Calculated properties

formula  symmetry  measured  method  energy of formation [eV per atom]
monoclinic Sr2CoO3  C2/m  -  r²SCAN+U  -2.44
orthorhombic LiSr2GaGe2  Fmmm  -  r2SCAN meta-GGA  -0.58
Pb2ScNbO6  R3m  -  r²SCAN+rVV10  -2.58
MgGeP2  Pmc21  -  HSE06 hybrid DFT  -0.35
A15 Zr3Au  -  -  DFT (PBEsol)  -0.40
tetragonal LaRhC2  P4_1  -  r2SCAN meta-GGA  -0.45
Sr2Gd2O5  R-3m  -  r2SCAN meta-GGA  -3.37
tetragonal NaPt4Si4  I422  -  r2SCAN meta-GGA  -0.74
trigonal Ba3Mn4Ni2P6  P-3m1  -  r2SCAN meta-GGA  -0.84
hexagonal Rb2O (rubidium monoxide)  P6_3/mmc  Rb2O (Fm-3m): formation enthalpy = -339 kJ/mol (298 K)  r2SCAN meta-GGA  -0.94
monoclinic Na2FeIO6  P2_1/c  -  r²SCAN+U  -1.29
orthorhombic MnAu2  Cmmm  -  DFT (PBE)  0.01
tetragonal RbMn2AsS  I4mm  -  r²SCAN+rVV10  -0.94
tetragonal Ba4As2O  I4mm  -  r²SCAN+rVV10  -1.81
monoclinic Li3Cr5O8  Pm  -  r²SCAN+U  -2.11
hexagonal CeIr6B5  P-6  -  r2SCAN meta-GGA  -0.26